Y8Ge5Sn (I-4), neutral Sn-on-Ge antisite (site 1 of 2), 28-atom cell / LDA / density of states within about 0.4 eV of the Fermi level: 0.455 states/eV per atom
AgCo2Sc5 (Fmmm), Cd_Ag, on 1 of 4 sublattice sites / PBEsol / density of states within about 0.4 eV of the Fermi level: 1.021 states/eV per atom
PtTe2 (C2/m), Nb substituting for Pt, 1 in 12 / r²SCAN+D3(BJ) / density of states within about 0.4 eV of the Fermi level: 0.319 states/eV per atom
W3Nb2TaC3 (P3m1), neutral Nb_Ta, 36-atom supercell / r²SCAN+SOC / density of states within about 0.4 eV of the Fermi level: 0.352 states/eV per atom
Hf4BC3 (Pm-3m), neutral Hf vacancy (next to 2 B and 4 C), 32-atom cell / rev-vdW-DF2 / density of states within about 0.4 eV of the Fermi level: 0.315 states/eV per atom
Pt3Zr5 (P63/mcm), Mo_Zr (8-fold site), on 1 of 20 sublattice sites / HSE06 / density of states within about 0.4 eV of the Fermi level: 0.609 states/eV per atom
Al2NiIr2MnTi2 (P-4m2), Au_Ir (site 1 of 2), on 1 of 8 sublattice sites / PBEsol / density of states within about 0.4 eV of the Fermi level: 0.442 states/eV per atom
MoSi3C4 (P1), neutral V_C (site 2 of 4), 32-atom supercell / GFN1-xTB (tight binding) (remark: doubtful: the cells may differ in a second way, such as a distortion that only some of them made, so their differences needn't come from the stated change) / density of states within about 0.4 eV of the Fermi level: 0.283 states/eV per atom
Ga2IrSc (P21/m), Ta_Sc, on 1 of 8 sublattice sites / optPBE-vdW / density of states within about 0.4 eV of the Fermi level: 0.558 states/eV per atom
MnCo2CSn (P4/mmm), Ni_Co, on 1 of 12 sublattice sites / PBEsol (remark: doubtful) / density of states within about 0.4 eV of the Fermi level: 0.800 states/eV per atom / spin polarisation near the Fermi level: -13.24 % / net spin moment of the cell: 3.309 μB / largest spin moment on one atom: 0.627 μB
Cu4PdYb (F-43m), Y_Yb, on 1 of 4 sublattice sites / HISS / density of states within about 0.4 eV of the Fermi level: 0.262 states/eV per atom
MgPd5Ga (P4/mmm) / PBEsol / density of states within about 0.4 eV of the Fermi level: 0.727 states/eV per atom
fluorite-type PtAl2 (Fm-3m), Hg substituting for Al, 1 in 16 / BEEF-vdW / density of states within about 0.4 eV of the Fermi level: 0.392 states/eV per atom
Al6CuPd5 (P2/m) / MVS / density of states within about 0.4 eV of the Fermi level: 0.253 states/eV per atom
Cu2U2As3O (P4/nmm), Si_As (site 3 of 3), with 16.7% silicon / SOGGA / density of states within about 0.4 eV of the Fermi level: 1.333 states/eV per atom / spin polarisation near the Fermi level: 78.08 % / net spin moment of the cell: 7.574 μB / largest spin moment on one atom: 2.073 μB
Zn7NiY2 (P-4m2), neutral Ni_Zn (site 1 of 5), 30-atom supercell / TM / density of states within about 0.4 eV of the Fermi level: 0.597 states/eV per atom
Sn3Fe2V (Cmmm) / GAM / density of states within about 0.4 eV of the Fermi level: 0.792 states/eV per atom / spin polarisation near the Fermi level: -4.43 % / largest spin moment on one atom: 2.585 μB
D019 Co3W (P63/mmc), Li_Co, on 1 of 18 sublattice sites / PBEsol / density of states within about 0.4 eV of the Fermi level: 0.805 states/eV per atom / spin polarisation near the Fermi level: -3.80 % / net spin moment of the cell: 2.671 μB / largest spin moment on one atom: 0.354 μB
Mn4ZnGaC2 (P-6m2), neutral C vacancy, 32-atom cell / HISS / density of states within about 0.4 eV of the Fermi level: 0.273 states/eV per atom / spin polarisation near the Fermi level: -9.92 % / net spin moment of the cell: 49.17 μB / largest spin moment on one atom: 3.515 μB
Ti3Zr2C5 (R-3m) / r²SCAN / density of states within about 0.4 eV of the Fermi level: 0.144 states/eV per atom
antiperovskite Sc3InN (Pm-3m) / PBEsol / density of states within about 0.4 eV of the Fermi level: 0.458 states/eV per atom
MnTi2Se6 (C2/m), vanadium substitutional on Ti, on 1 of 6 sublattice sites / rVV10 / density of states within about 0.4 eV of the Fermi level: 0.451 states/eV per atom / spin polarisation near the Fermi level: 15.28 % / net spin moment of the cell: 10.05 μB / largest spin moment on one atom: 2.919 μB
2H-NbS2, Ce_Nb, with 25% cerium / rVV10 / density of states within about 0.4 eV of the Fermi level: 0.727 states/eV per atom
Mo2WTaS8 (Pm) / HSE06 / density of states within about 0.4 eV of the Fermi level: 0.168 states/eV per atom